| compound | case | functional | remark | thermochemical threshold at 0 K [eV] |
|---|---|---|---|---|
| the gas-phase dissociative ionization e⁻ + ZnCl(hmds) → ZnCl + hmds⁺ (rearranged) + 2 e⁻ | hmds: bis(trimethylsilyl)amido | PBE0-D3(BJ)//ωB97X-D3(BJ) | not checked against measurements | 9.41 |
| the gas-phase dissociative electron attachment e⁻ + Al(SiH3) → Al⁻ + SiH3 | - | PBE0-D3(BJ)//ωB97X-D3(BJ) | not checked against measurements | 1.85 |
| the gas-phase dissociative electron attachment e⁻ + TeHBr → TeBr + H⁻ | - | CCSD(T)//ωB97X-D3(BJ) | not checked against measurements | 1.83 |
| OH⁻ + Al DEA channel of gaseous Al(OH) | - | B2GP-PLYP-D3(BJ)//ωB97X-D3(BJ) | not checked against measurements | 3.84 |
| the gas-phase dissociative ionization e⁻ + Al(NEt2)3 → Al(NEt2)2⁺ + NEt2 + 2 e⁻ | - | PBE0-D3(BJ)//ωB97X-D3(BJ) | not checked against measurements | 9.22 |
| electron-attachment-induced fragmentation of vapor-phase FeBr(CO)3 into Fe(CO)3⁻ and neutral Br | - | PBE0-D3(BJ)//ωB97X-D3(BJ) | not checked against measurements; a ground state's spin is unsure | 1.42 |
| gas-phase dissociative ionization e⁻ + AlH2(OtBu) → AlH(OtBu)⁺ (rearranged) + H + 2 e⁻ | - | CCSD(T)//ωB97X-D3(BJ) | not checked against measurements | 10.21 |
| gas-phase electron-impact dissociative ionization HfCl4(OH2) + e⁻ → Cl⁺ + HfCl3(OH2) + 2e⁻ | - | ωB97M-V//ωB97X-D3(BJ) | not checked against measurements | 18.12 |
| V⁺ + H⁻ ion-pair channel in gas-phase electron–VH collisions | - | r2SCAN-D4//ωB97X-D3(BJ) | not checked against measurements | 8.76 |
| gas-phase dissociative ionization e⁻ + dmbd → CH3C(CH2)C(CH)CH3⁺ (rearranged) + H + 2 e⁻ | parent molecule: 2,3-dimethyl-1,3-butadiene | ωB97M-V//ωB97X-D3(BJ) | - | 10.82 |
| gas-phase dissociative electron attachment e⁻ + NbO(OMe)3 → NbO(OMe)2 + OCH3⁻ | - | ωB97M-V//ωB97X-D3(BJ) | not checked against measurements | 3.06 |
| H⁺ + V + 2e⁻ channel in the electron ionization of gas-phase VH | - | CCSD(T)//ωB97X-D3(BJ) | not checked against measurements; a ground state's spin is unsure | 15.95 |
| gas-phase dissociative electron attachment e⁻ + YCl2(NEtMe) → YCl2 + NEtMe⁻ | - | PBE0-D3(BJ)//ωB97X-D3(BJ) | not checked against measurements | 3.17 |
| electron-attachment-induced cleavage of vapor-phase Si(O)H2 into neutral Si(O)H and the atomic hydrogen anion | - | B2GP-PLYP-D3(BJ)//ωB97X-D3(BJ) | not checked against measurements | 2.92 |
| dissociative (e,2e) ionization of gas-phase VO(OH)3 to OH⁺ and neutral VO(OH)2 | - | ωB97M-V//ωB97X-D3(BJ) | not checked against measurements; unsure, as CCSD(T) disagrees | 16.82 |
| gas-phase dissociative ionization e⁻ + AuMe3 → AuMe2 + CH3⁺ + 2 e⁻ | - | r2SCAN-D4//ωB97X-D3(BJ) | not checked against measurements | 11.72 |
| gas-phase dissociative electron attachment e⁻ + Ag(Me-amd) → Ag⁻ + Me-amd | Me-amd: N,N'-dimethylacetamidinato | r2SCAN-D4//ωB97X-D3(BJ) | not checked against measurements | 0.56 |
| the gas-phase dissociative ionization e⁻ + Ta(NH2)4 → Ta(NH2)3 + NH2⁺ + 2 e⁻ | - | PBE0-D3(BJ)//ωB97X-D3(BJ) | not checked against measurements | 15.09 |
| the gas-phase ion-pair formation e⁻ + TiF(NH2) → TiF⁺ + NH2⁻ + e⁻ | - | ωB97M-V//ωB97X-D3(BJ) | not checked against measurements | 10.15 |
| electron-impact cracking of MoF4Cl2 gas to MoF4Cl⁺ + Cl + 2e⁻ | - | r2SCAN-D4//ωB97X-D3(BJ) | not checked against measurements | 11.67 |
| gas-phase dissociative ionization e⁻ + APTES → CH3CH2OSi(CH2CH2CH2)(OCH2CH3)2 + NH2⁺ + 2 e⁻ | parent molecule: (3-aminopropyl)triethoxysilane | ωB97M-V//ωB97X-D3(BJ) | not checked against measurements | 14.77 |
| gas-phase dissociative ionization e⁻ + AlMe(OEt) → Al(OEt) + CH3⁺ + 2 e⁻ | - | ωB97M-V//ωB97X-D3(BJ) | not checked against measurements | 10.97 |
| gas-phase dissociative electron attachment e⁻ + PtMe2 → PtMe⁻ + CH3 | - | CCSD(T)//ωB97X-D3(BJ) | not checked against measurements | 1.12 |
| the gas-phase dissociative electron attachment e⁻ + AgCl(CO) → AgCl⁻ + CO | - | PBE0-D3(BJ)//ωB97X-D3(BJ) | not checked against measurements | -0.37 |